DFT results

The reaction [C6H4N3]* + MoCl5 → Cl* + [C6H4N3]MoCl4 at a full inhibitor layer of benzotriazole (bound by benzotriazole + OH* → C6H4N3* + H2O; 2.1 per nm²) on OH-terminated amorphous SiO2 (4.1 OH nm⁻²) (1.45 nm² surface unit cell, gas-phase pressure of 10 Pa) was studied in transition-state theory on rev-vdW-DF2//r2SCAN+rVV10 (remark: not checked against measurements; from a constrained structure, not a true saddle; one patch of a glass that a learned potential made; the slab has a lower form; with estimated vibrations), where its lg(k/s⁻¹) for the reaction starting from the adsorbed state, 400 °C equals -1.9.